First-principles data

formula; system; theory; remark; ¹⁷O C_Q [MHz]
a-InGaZnO (In:Ga:Zn = 2:2:1); "O atom (bonded to 1 In and 2 Ga; 2.98 Å from the defect) at interstitial H (charge -1; as a hydroxyl; nearest metals Zn at 2.3 Å, Ga at 2.4 Å, Ga at 2.4 Å, In at 2.8 Å and In at 2.9 Å)"; HSE06 on r2SCAN geometries; "such values missed their lab check; a learned potential made the glass; it may ionize in a larger cell; metals trap two of the electrons, and in HSE06 such forms are almost never as stable as charge +1"; 5.67